Computed values

DFT (r2SCAN) predicts that the (100) surface of CdZn₄SSe₄ in I-4m2 (thickness t = 8.0 Å) has an EA of 3.75 eV.